Simulation summary

Within LDA on r²SCAN+rVV10 geometries, an isolated slab of 6 cation layers cleaved from bulk rutile SnO$_{2}$ (P42/mnm) along the (110) plane (2×1 cell, bare, 2 Al and 1 V_O per 43 Å² cell with Al substituted for Sn, dopants in the outermost cation layer) (remark: the same calculation in r2SCAN+rVV10 missed its lab check) is found to have a segregation energy from the film's middle (negative if favorable) of -0.167 eV per Al.